{"formula": "Hf₂ON₂", "sg": "#1", "xc": "r2SCAN shifted to the HSE06 gap", "E_onset (direct absorption, α = 1/μm) [eV]": 3.69, "calculated offset of the absorption onset above the band gap [eV]": 0.53, "E_onset (direct absorption, α = 10/μm) [eV]": 4.21, "direct absorption coefficient at 589 nm [per μm]": 0.00, "ideal solar cell efficiency for a 0.5 μm thick absorber with direct absorption only [%]": 1.1}
{"formula": "erbium thulium tungsten nitride (ErTmW₂N₆)", "sg": "#15", "xc": "r2SCAN shifted to the HSE06 gap", "remark": "4f levels left out", "E_onset (direct absorption, α = 1/μm) [eV]": 3.47, "calculated offset of the absorption onset above the band gap [eV]": 0.17, "E_onset (direct absorption, α = 10/μm) [eV]": 3.61, "direct absorption coefficient at 589 nm [per μm]": 0.00, "ideal solar cell efficiency for a 0.5 μm thick absorber with direct absorption only [%]": 1.3}
{"formula": "bismuth niobate (BiNbO₄)", "sg": "#88", "xc": "r2SCAN shifted to the HSE06 gap+SOC", "E_onset (direct absorption, α = 1/μm) [eV]": 3.94, "calculated offset of the absorption onset above the band gap [eV]": 0.20, "E_onset (direct absorption, α = 10/μm) [eV]": 3.94, "direct absorption coefficient at 589 nm [per μm]": 0.00, "ideal solar cell efficiency for a 0.5 μm thick absorber with direct absorption only [%]": 0.0}
{"formula": "SnP₂N₄", "sg": "#35", "xc": "r2SCAN shifted to the HSE06 gap", "E_onset (direct absorption, α = 1/μm) [eV]": 3.91, "calculated offset of the absorption onset above the band gap [eV]": 0.08, "E_onset (direct absorption, α = 10/μm) [eV]": 4.07, "direct absorption coefficient at 589 nm [per μm]": 0.00, "ideal solar cell efficiency for a 0.5 μm thick absorber with direct absorption only [%]": 0.1}